Computed values

PET-OMat-S+D3(BJ) (machine-learned potential) run on Sc2S3 (scandium sulfide) [Fddd], Br at the S position (Br_S) (site 2 of 2), substitution level 1/24 finished: substitution energy E_sub = 0.00 eV
r2SCAN+D3(BJ) run on ordered NbWSe3.5Te0.5 [P1], As at the Se position (As_Se) (site 3 of 7), substitution level 1/14 finished: substitution energy E_sub = 1.57 eV
PBEsol run on TiSn3S4Te4 [C2/m], Cl at the S position (Cl_S), substitution level 1/12 finished: substitution energy E_sub = -0.94 eV
PBEsol run on UCu2Ge2 (uranium copper germanide) [I4/mmm], Si at the Ge position (Si_Ge), substitution level 1/10 finished: substitution energy E_sub = -0.35 eV